Simulation summary

Calculations on gaseous AlCl2(StBu) (name: (tert-butanethiolato)dichloroaluminium) with ωB97X-D3(BJ) yield a ZPVE of 3.499 eV.
With DFT-r2SCAN, we obtain for Ru on Cd's site in zinc-blende CdS (F-43m) (remark: the spin is unsure) a N_unpaired (q = +2) of 0.0, a N_unpaired (q = +1) of 1 and a m_loc(Ru), q = +1, PAW-sphere projection of 0.67 Bohr magnetons.
Calculations on a surface Hf atom (bonded to 6 O, and to F of the adsorbate; 1.7 Å below the adsorbate-free surface's top heavy atom; Hf-O 1.96 to 2.56 Å, Hf-adsorbate F 2.33 Å) beside reacted NF3 (split into FN (on O) and 2 × F (on Hf)) on (-111)-oriented monoclinic HfO2 after surface hydroxylation (2.3 × 10¹⁴ terminal and 2.3 × 10¹⁴ bridging OH groups/cm²) (surface concentration Γ = 0.76 nm⁻²) with PBEsol ΔSCF on r2SCAN+rVV10 geometries (remark: its lab check passed, but had no case like this; other products may be lower; less sure for a transition metal in a compound) yield a ΔEB(Hf 4f7/2) relative to the substrate line of 0.50 eV.
Calculations on Ca2GePd3 (R-3m, no. 166) (DFT-r2SCAN optimised crystal structure) with r2SCAN + Boltzmann transport with a constant mean free path (remark: this method missed its lab check; a component's sign depends on the scattering that is assumed; the bands' parts of the mean Hall coefficient nearly cancel, so unequal scattering could change even its sign) yield a weak-field ordinary Hall coefficient at 295 K with the magnetic field along the a axis of -3.82 ×10⁻¹⁰ m³/C, a RH (ordinary, B → 0, B ∥ c, T = 295 K, negative if electron-like) of 0.713 ×10⁻¹⁰ m³/C and an ordinary Hall coefficient R0 in the weak-field limit at 295 K, averaged over directions (negative for electron-like carriers) of -2.31 ×10⁻¹⁰ m³/C.
With r2SCAN+rVV10, we obtain for the polar orthorhombic ZrO2 (Pca2_1) (001) surface (polar axis c, with water at a chemical potential of -1.0 eV from a free molecule's energy at 0 K, lowest termination found, mean of both sides, with H⁺ taken off on the polarization's positive face and H⁺ added on its negative one) (remark: this method missed its lab check) a surface energy of 1.01 J/m².
Calculations on layered hexagonal (held flat) AlN with Gd on 33.3% of the cation sites (clamped to the wurtzite phase's (0001) plane at +1% biaxial strain, one quasi-random Al32Gd16N48 cell) with DFT (LDA) (remark: the same calculation in HSE06 missed its lab check; 4f levels left out) yield a calculated electronic band gap (counting any defect levels) of 1.2 eV.
With ωB97M-V//ωB97X-D3(BJ), we obtain for the gas-phase dissociative electron attachment e⁻ + AlMe2(OSiMe3) → AlMe(OSiMe3) + CH3⁻ (remark: not checked against measurements) a thermochemical threshold at 0 K of 3.58 eV.
With r2SCAN+rVV10, we obtain for an Al atom (bonded to 3 C, and to N of the surface) of intact adsorbed AlMe3 on clean AlN(10-10) slab (surface concentration Γ = 1.08 nm⁻²) (remark: at best metastable, as a reacted form is lower) a length of the shortest aluminum–carbon bond of 1.96 Å, a distance from Al to its farthest bonded C neighbor of 2.30 Å, a d(Al–N_surf) of 1.89 Å and a height z (z = 0 at the top heavy atom of the adsorbate-free surface) of 1.9 Å.
Calculations on the reaction CH3NH* → CH2NH* + H* on Si-terminated TiSi(210) (axes b < c < a) with r2SCAN+rVV10//rev-vdW-DF2 (remark: not checked against measurements) yield a ΔrE for separately adsorbed species of 0.40 eV.
Calculations on an ordered alloy with Al on 1 of 16 Si sites in Si (Fd-3m) (neutral Si15Al cell of symmetry F-43m, in tension along [111], other stresses relaxed) with DFT-PBEsol yield a σ_true at 15% tensile strain of 18.0 GPa, a σ_true at 17.5% tensile strain of 19.0 GPa, a σ_true at 20% tensile strain of 19.1 GPa and a σ_true at 22.5% tensile strain of 18.4 GPa.
With RPBE, we obtain for the Al adatom on NiAl(210) (CsCl prototype, Al-terminated) (lowest-energy termination, no surface reconstruction) (remark: not checked against measurements) an effective formation energy (stoichiometric bulk reference, 300 °C) of 0.77 eV.
With r2SCAN with HSE06 band edges, we obtain for Sn on Ga's site in β-Ga2O3 (C2/m) (on the 4i site with 6 O neighbours at a mean 2.00 Å, with the pure elements as reservoirs) (remark: not checked against measurements) an energy of defect formation with the Fermi level at the gap centre of 0.17 eV and a ground-state defect charge for EF − EV = Eg/2 of 1 e.